Calculated properties

PBEsol gives CaF2-type PtAl2 an electronic DOS in a window of about ±0.2 eV centered on the Fermi energy of 0.395 states/eV per atom and a mean Fermi velocity ⟨v_F⟩ of 9.903 10⁵ m/s.
vdW-DF2 predicts that hexagonal Mn (space group P63/mmc) has an electronic DOS in a window of about ±0.2 eV centered on the Fermi energy of 1.202 states/eV per atom and a mean Fermi velocity ⟨v_F⟩ of 3.039 10⁵ m/s.
HSE06 predicts that the (10-10) surface of NbCu2 (space group P63/mmc) (12.5 Å film) has an electronic DOS in a window of about ±0.2 eV centered on the Fermi energy of 0.688 states/eV per atom.
HSE06 predicts that a (101) thin film of Ca5Ag4Zn (about 7 Å thick ({510} on the underlying cubic axes), with Au for the outermost Ag) has an electronic DOS in a window of about ±0.2 eV centered on the Fermi energy of 0.452 states/eV per atom.
r²SCAN+SOC gives the tetragonal CrAl8(0 0 1) surface (space group I4/mmm) (3.9 Å film) (remark: doubtful) an electronic DOS in a window of about ±0.2 eV centered on the Fermi energy of 0.570 states/eV per atom.
HSE06 gives Mn4AlC2As (space group P-6m2) an electronic DOS in a window of about ±0.2 eV centered on the Fermi energy of 0.307 states/eV per atom, a spin polarization near the Fermi level of -5.08 % and a largest local magnetic moment (spin contribution) of 2.784 Bohr magnetons.
HSEsol gives the orthorhombic UTcC2(0 0 1) surface (space group Pnma) (5.5 Å film) an electronic DOS in a window of about ±0.2 eV centered on the Fermi energy of 0.538 states/eV per atom.
PBEsol predicts that the tetragonal RhPt2Ni2Al5(1 1 0) surface (space group P4/mmm) (8.3 Å film) has an electronic DOS in a window of about ±0.2 eV centered on the Fermi energy of 0.416 states/eV per atom.
MVS gives the hexagonal LaIrSb(10-10) surface (space group P-62m) (19.4 Å film) an electronic DOS in a window of about ±0.2 eV centered on the Fermi energy of 0.401 states/eV per atom.
HSE06 predicts that a (110) film of Au2Al (about 10 Å thick) has an electronic DOS in a window of about ±0.2 eV centered on the Fermi energy of 0.200 states/eV per atom.
OFR2 gives a (001) thin film of Pd4Au3 (about 10 Å thick ({110} on the underlying cubic axes), with Pt for the outermost Pd) an electronic DOS in a window of about ±0.2 eV centered on the Fermi energy of 1.212 states/eV per atom.
MVS predicts that the monoclinic TaMoN(0 1 0) surface (space group Cm) (7.3 Å film) has an electronic DOS in a window of about ±0.2 eV centered on the Fermi energy of 0.540 states/eV per atom.
r²SCAN+SOC predicts that the monoclinic TiNbSi4(1 0 0) surface (space group C2/m) (20.4 Å film) has an electronic DOS in a window of about ±0.2 eV centered on the Fermi energy of 0.489 states/eV per atom.
r2SCAN gives the trigonal FeCoNi2(11-20) surface (space group P-3m1) (4.9 Å film) an electronic DOS in a window of about ±0.2 eV centered on the Fermi energy of 0.950 states/eV per atom, a spin polarization near the Fermi level of -67.25 % and a largest local magnetic moment (spin contribution) of 3.277 Bohr magnetons.
LDA gives the (001) surface of SnGe (space group Pmma) (18.5 Å film, hydrogen-capped) an electronic DOS in a window of about ±0.2 eV centered on the Fermi energy of 0.046 states/eV per atom and an E_surf with the bulk solid and H2 molecules as reference states of 0.519 J m⁻².
optPBE-vdW predicts that the tetragonal Sc5RuAl4(1 1 0) surface (space group P4/mmm) (9.3 Å film) has an electronic DOS in a window of about ±0.2 eV centered on the Fermi energy of 0.661 states/eV per atom.
r2SCAN predicts that the trigonal La6RhCo2(11-20) surface (space group P-31m) (7.0 Å film) has an electronic DOS in a window of about ±0.2 eV centered on the Fermi energy of 1.095 states/eV per atom.
r²SCAN+SOC gives tetragonal Y4SiGeS2 (space group I-4m2) an electronic DOS in a window of about ±0.2 eV centered on the Fermi energy of 0.156 states/eV per atom.
HSE06 predicts that the rhombohedral YTi6Sn4(10-11) surface (space group R-3m) (9.6 Å film) has an electronic DOS in a window of about ±0.2 eV centered on the Fermi energy of 0.643 states/eV per atom.
HSE06 predicts that V7Mo2 (space group C2/m) has an electronic DOS in a window of about ±0.2 eV centered on the Fermi energy of 1.038 states/eV per atom.
HSE06 gives the tetragonal PdZrSb2(1 0 0) surface (space group P4/nmm) (8.5 Å film) an electronic DOS in a window of about ±0.2 eV centered on the Fermi energy of 0.485 states/eV per atom.
r2SCAN predicts that the monoclinic Y3Se2S2(0 0 1) surface (space group C2/m) (20.4 Å film) has an electronic DOS in a window of about ±0.2 eV centered on the Fermi energy of 0.271 states/eV per atom.
HSE06 predicts that the cubic Co4CuSe8(0 0 1) surface (space group F-43m) (9.8 Å film) has an electronic DOS in a window of about ±0.2 eV centered on the Fermi energy of 0.369 states/eV per atom.
HSE06 predicts that the (10-10) surface of Sc4AgZn2Al (space group R-3m) (5.5 Å film) has an electronic DOS in a window of about ±0.2 eV centered on the Fermi energy of 0.644 states/eV per atom.
rev-vdW-DF2 gives a freestanding sheet of trigonal Ta2CSeTe (space group P3m1) (1 layer) an electronic DOS in a window of about ±0.2 eV centered on the Fermi energy of 0.190 states/eV per atom.
r2SCAN predicts that the hexagonal Co2Pd(10-10) surface (space group P-62m) (11.7 Å film) has an electronic DOS in a window of about ±0.2 eV centered on the Fermi energy of 0.724 states/eV per atom, a spin polarization near the Fermi level of -65.17 % and a largest local magnetic moment (spin contribution) of 2.196 Bohr magnetons.
HSE12 gives the hexagonal Mg3Sc3Pd2Au(10-10) surface (space group P-62m) (6.2 Å film) an electronic DOS in a window of about ±0.2 eV centered on the Fermi energy of 0.599 states/eV per atom.
PBEsol predicts that LaCoGe3 (space group I4mm) has an electronic DOS in a window of about ±0.2 eV centered on the Fermi energy of 0.375 states/eV per atom.
LDA gives the (100) surface of Ba3Al2GeSi (space group Imm2) (10.7 Å film) an electronic DOS in a window of about ±0.2 eV centered on the Fermi energy of 0.903 states/eV per atom.
HSE06 gives the (100) surface of Hf4NbC5 (space group I4/m) (3.6 Å film) an electronic DOS in a window of about ±0.2 eV centered on the Fermi energy of 0.417 states/eV per atom.
MS0 gives the tetragonal HfNbAu(1 0 0) surface (space group P4/nmm) (8.5 Å film) (remark: doubtful: the average over energy may be far from the value at the Fermi level itself, and can even change the other way) an electronic DOS in a window of about ±0.2 eV centered on the Fermi energy of 0.800 states/eV per atom.
r2SCAN predicts that a (110) thin film of ordered Ta2W0.5Mo0.5 (about 9 Å thick) has an electronic DOS in a window of about ±0.2 eV centered on the Fermi energy of 0.840 states/eV per atom.